Simulation summary

Compound, Functional, Remark, Result
Fm3̄m MgO(100)/P3̄m1 CaMg₂Sb₂(101̄1) stack, r2SCAN+rVV10 with HSE06 band edges, -, valence-band edge of MgO above that of CaMg₂Sb₂ -2.92 eV; conduction-band edge of MgO above that of CaMg₂Sb₂ 2.60 eV
film of P4/mmm FePt(100) on P6₃/mmc BN(0001), r2SCAN+rVV10, -, closest atomic contact across the interface 2.54 Å; interface dipole potential step ΔV 1.58 eV
Fm-3m Cs2PbCl6(111) on R-3m GeSb2Te4(0001), r2SCAN+rVV10, -, interfacial work of separation 0.228 J m⁻²; closest atomic contact across the interface 3.74 Å; interface dipole potential step ΔV 0.758 eV
Pnma FeB(110) on Fm-3m TiN(100), r2SCAN+rVV10, -, interfacial work of separation 1.92 J m⁻²; closest atomic contact across the interface 2.07 Å; work function difference (FeB minus TiN) 2.03 eV
Pmc2₁ InGaN₂(010) [wurtzite (10-10)]/P3₂21 SiO₂(101̄0) stack, r2SCAN+rVV10 with HSE06 band edges, -, valence-band edge of InGaN₂ above that of SiO₂ 2.76 eV; conduction-band edge of InGaN₂ above that of SiO₂ -3.51 eV
Cr(110) on CaMoO₄(001) (scheelite type), r2SCAN+rVV10, this method failed a lab check: a work of adhesion's change between two substrates, interfacial work of separation 1.82 J m⁻²; metal–substrate work of adhesion Wa (not exceeding 2σ_metal) 1.82 J m⁻²; Young contact angle θY 115 deg
1L-WTeSe/1L-HfS₂, r2SCAN+rVV10 with HSE06 band edges, this method failed a lab check: barrier for holes, valence-band edge of HfS₂ above that of WTeSe -1.42 eV
film of Cmcm InBr(110) on P2₁/c ZrO₂(111̄), r2SCAN+rVV10, -, interfacial work of separation 0.640 J m⁻²; closest atomic contact across the interface 2.13 Å; interface dipole potential step ΔV 0.389 eV
P63/mmc Mg(0001) on Pm-3n W(111), r2SCAN+rVV10, -, interfacial work of separation 2.99 J m⁻²; closest atomic contact across the interface 2.67 Å; work function difference (Mg minus W) -0.633 eV
film of P6₃/mmc LiO(101̄2) on F4̄3m HfPdSn(110), r2SCAN+rVV10, -, interfacial work of separation 6.13 J m⁻²; closest atomic contact across the interface 1.92 Å; interface dipole potential step ΔV 0.153 eV
Pt(111) on SrF₂(110) (fluorite type), r2SCAN+rVV10, this method failed a lab check: a work of adhesion's change between two substrates, interfacial work of separation 0.540 J m⁻²; metal–substrate work of adhesion Wa (not exceeding 2σ_metal) 0.543 J m⁻²; Young contact angle θY 138 deg
PdGe on Si(111), r2SCAN with HSE06 band edges, -, Ec − EF at the interface 0.619 eV; EF − Ev at the interface 0.500 eV
film of Immm Na₂PtO₂(001) on Pnma YScO₃(100), r2SCAN+rVV10, -, interfacial work of separation 0.937 J m⁻²; closest atomic contact across the interface 2.20 Å; interface dipole potential step ΔV -1.72 eV
Fm-3m YB12(100) on I-4 ZnGa2Se4(100), r2SCAN+rVV10 with HSE06 band edges, this method failed a lab check: a barrier's change between two metals on one substrate, Ec − EF at the interface 1.35 eV; EF − Ev at the interface 1.08 eV
Pnma Ni3B(011) on Pbcn MgNb2O6(110), r2SCAN+rVV10, this method failed a lab check: work of separation, interfacial work of separation 1.66 J m⁻²
"film of Cc Cu₂GeS₃(010) on Pm3̄m BaZrO₃(110), fit 2", r2SCAN+rVV10, -, interfacial work of separation 1.04 J m⁻²; closest atomic contact across the interface 1.75 Å; interface dipole potential step ΔV 0.550 eV